According to HISS, an O vacancy with added NH near the interface of amorphous SiO$_2$ on amorphous InGaZnO$_4$ (0.7 Å into the a-InGaZnO$_4$ from interface 2) (remark: one site in one model; a metastable level in HSE06; the passivant doesn't stay bonded at the defect; the same calculation in HSE06 missed its lab check) has a +2/+1 trap level above the valence band edge of amorphous InGaZnO$_4$ of 2.39 eV and a +1/0 trap level above the valence band edge of amorphous InGaZnO$_4$ of 1.70 eV.